Calculated properties

compound	space group	system	functional	lattice strain Δd/d_0 of the (101̄0) planes [%]
rhombohedral Al₄C₃	R3̄m	-1% equibiaxial strain in (101̄0)	r2SCAN	0.516
ordered Cd₀.₂Zn₀.₈Se₀.₂Te₀.₈	R3m	-2.4% equibiaxial strain in (101̄0)	HSE06	2.035
ordered Mg₀.₄Cd₀.₆S₀.₈Se₀.₂	R3m	-1.5% equibiaxial strain in (101̄0)	HSE06	1.555
ReB₂	R3̄m	-0.8% equibiaxial strain in (101̄0)	r2SCAN	0.493